[r²SCAN] TaCrPt2 (P4/mmm): Pt-site V_zz = -6.49 ×10²¹ V/m², Pt quadrupolar asymmetry parameter η_Q = 0.14
[r²SCAN] SrMgPt2Ga (I-4m2): Pt-site V_zz = -21.2 ×10²¹ V/m², Pt quadrupolar asymmetry parameter η_Q = 0.70
[r²SCAN] Mn2PtSb6 (P-31m): Pt-site V_zz = -2.40 ×10²¹ V/m², Pt quadrupolar asymmetry parameter η_Q = 0.00
[r²SCAN] Rh2AuAl3 (P4/mmm): Au-site V_zz = 6.15 ×10²¹ V/m², Au quadrupolar asymmetry parameter η_Q = 0.00, abs(C_Q) for Au = 81.4 MHz, highest nuclear quadrupole resonance frequency of gold = 40.7 MHz
[r²SCAN] La5Sc4Au4 (I4/m): Sc-site V_zz = 1.56 ×10²¹ V/m², Sc quadrupolar asymmetry parameter η_Q = 0.06, abs(C_Q) for Sc = 8.29 MHz, highest nuclear quadrupole resonance frequency of scandium = 1.78 MHz, Au-site V_zz = 24.8 ×10²¹ V/m², Au quadrupolar asymmetry parameter η_Q = 0.94
[r²SCAN] RhIr2Ga8 (C2/m): Ir-site V_zz = 16.1 ×10²¹ V/m², Ir quadrupolar asymmetry parameter η_Q = 0.53, abs(C_Q) for Ir = 317 MHz, highest nuclear quadrupole resonance frequency of iridium = 166 MHz
[r²SCAN] GdPt3 (Pm-3m): Pt-site V_zz = -10.8 ×10²¹ V/m², Pt quadrupolar asymmetry parameter η_Q = 0.00
[r2SCAN+rVV10] CsLiHgS2 (Cmme): Hg-site V_zz = -75.7 ×10²¹ V/m², Hg quadrupolar asymmetry parameter η_Q = 0.17, abs(C_Q) for Hg = 708 MHz, highest nuclear quadrupole resonance frequency of mercury = 356 MHz
[r²SCAN] FeCo3Pt (P21/m): Pt-site V_zz = -3.91 ×10²¹ V/m², Pt quadrupolar asymmetry parameter η_Q = 0.42
[r²SCAN] SrPdPt2Ga4 (R-3m): Pd-site V_zz = -0.29 ×10²¹ V/m²
[r2SCAN+rVV10] CsAuThTe3 (Cmcm): Au-site V_zz = -3.81 ×10²¹ V/m², Au quadrupolar asymmetry parameter η_Q = 0.04
[r2SCAN+rVV10] BaLaAuTeS2 (Cmcm): Au-site V_zz = 8.22 ×10²¹ V/m², Au quadrupolar asymmetry parameter η_Q = 0.57, abs(C_Q) for Au = 109 MHz, highest nuclear quadrupole resonance frequency of gold = 57.2 MHz
[r²SCAN] Zr2IrGa2 (P4/mbm): Ir-site V_zz = 14.9 ×10²¹ V/m², Ir quadrupolar asymmetry parameter η_Q = 0.00
[r²SCAN] Hf2TiIr3 (Immm): Hf-site V_zz = -7.98 ×10²¹ V/m², Hf quadrupolar asymmetry parameter η_Q = 0.47, abs(C_Q) for Hf = 650 MHz, highest nuclear quadrupole resonance frequency of hafnium = 136 MHz
[r2SCAN+rVV10] Ac2IrTe (R-3m): Ir-site V_zz = -9.37 ×10²¹ V/m², Ir quadrupolar asymmetry parameter η_Q = 0.00, abs(C_Q) for Ir = 185 MHz, highest nuclear quadrupole resonance frequency of iridium = 92.5 MHz
[r²SCAN] Pd3AuSn (Cmcm): Au-site V_zz = -14.7 ×10²¹ V/m², Au quadrupolar asymmetry parameter η_Q = 0.49, abs(C_Q) for Au = 194 MHz, highest nuclear quadrupole resonance frequency of gold = 101 MHz
[r²SCAN] Ba2AuIn7 (P4mm): Au-site V_zz = -6.00 ×10²¹ V/m², Au quadrupolar asymmetry parameter η_Q = 0.00, abs(C_Q) for Au = 79.4 MHz, highest nuclear quadrupole resonance frequency of gold = 39.7 MHz
[r²SCAN] Sr2Ir3AuSb4 (P-4m2): Au-site V_zz = 2.13 ×10²¹ V/m², Au quadrupolar asymmetry parameter η_Q = 0.00
[r²SCAN] Ba8CaAu4 (C2/m): Ca-site V_zz = -0.56 ×10²¹ V/m², Ca quadrupolar asymmetry parameter η_Q = 0.53
[r²SCAN] Ba3Lu2IrO9 (P-3m1): Ir-site V_zz = 1.59 ×10²¹ V/m², Ir quadrupolar asymmetry parameter η_Q = 0.37
[r²SCAN] ScAu3Al7 (R-3c): Au-site V_zz = -6.32 ×10²¹ V/m², Au quadrupolar asymmetry parameter η_Q = 0.33
[r²SCAN] Zr3PtAu2Al3 (P-62m): Pt-site V_zz = -9.37 ×10²¹ V/m², Pt quadrupolar asymmetry parameter η_Q = 0.00
[r²SCAN] PdPtIn2 (P4/mmm): Pt-site V_zz = 3.35 ×10²¹ V/m², Pt quadrupolar asymmetry parameter η_Q = 0.00
[r²SCAN] Sc4Pd2AuGa (R-3m): Au-site V_zz = 0.18 ×10²¹ V/m², Au quadrupolar asymmetry parameter η_Q = 0.00